formula & space group & system & functional & result \\
\hline
half-Heusler TiFeTe & - & - & the RPA on a second structure type (on r2SCAN's orbitals) & ΔE$_{RPA}$ (ZrBeSi-type phase − this phase) 456 meV per atom; absolute energy difference with respect to the ZrBeSi-type polymorph in the random-phase approximation 456 meV per atom \\
Ag6SiF12 & R-3 & - & r2SCAN & V/N 14.4 Å^3/atom \\
Ba3Si2As4 & C2/c & - & r2SCAN & shear modulus 25 GPa; Young's modulus of elasticity 62 GPa \\
Mn2Ti3O8 & Pmna & - & HSE06 & computed band gap 3.60 eV \\
CuAl2-type NiTa$_{2}$ & #140 & - & r2SCAN & shear modulus 99 GPa; Young's modulus of elasticity 261 GPa \\
tetragonal Ti$_{2}$Si(001) & #140 & - & r2SCAN & surface energy per unit area 2.41 J/m^2 \\
orthorhombic MnFeP & Pnma & - & r2SCAN & ρ 6.78 g/cc; decomposition energy ΔE$_{d}$ (compound minus competing phases) 36 meV per atom; E$_{coh}$ per atom 4.26 eV atom⁻¹; N(E$_{F}$) 0.19 per eV per atom \\
orthorhombic AlZnSc & #71 & - & r2SCAN & heat of formation -0.47 eV atom⁻¹ \\
hexagonal SrOHCl & #186 & - & diffusion Monte Carlo on cohesion (with LDA's fixed nodes, against r2SCAN) & diffusion Monte Carlo correction to the cohesive energy -0.01 eV atom⁻¹ \\
rhombohedral Ti$_{3}$ZrN$_{4}$ & #166 & - & r2SCAN with the coupling to phonons & electronic heat capacity coefficient γ$_{el}$ (r2SCAN functional) 13.16 mJ/(mol K²) \\
triclinic Bi$_{2}$O$_{5}$S & #1 & - & r2SCAN & net spin moment 0.00 μB/atom \\
CaMgZnAs2 & P21/m & no spin & r2SCAN & V/N 22.0 Å^3/atom \\
ilmenite-type ZnGeO$_{3}$ & #148 & - & derived from AFQMC on cohesion (with the RPA's size correction) & correlation part of the cohesive energy 1.94 eV atom⁻¹ \\
orthorhombic Ga$_{3}$Fe$_{5}$Ge$_{2}$(111) & #63 & - & r2SCAN & surface energy per unit area 1.48 J/m^2 \\
tetragonal Ti$_{5}$Si$_{4}$ & #92 & - & PBEsol+DMFT at 600 K with a fixed double counting, paramagnetic & energy gap from paramagnetic DMFT 0.0 eV; effective mass enhancement from dynamical mean-field theory 1.18; coefficient of the T-linear electronic heat capacity per formula unit in DMFT 17.1 mJ/(mol K²); largest single-axis instantaneous local moment from dynamical mean-field theory 1.65 Bohr magnetons; maximum persistent local moment μ$_{loc}$ (one Cartesian component, paramagnetic DMFT) 0.14 Bohr magnetons \\
orthorhombic GeO & #19 & - & r2SCAN & incompressibility 30 GPa \\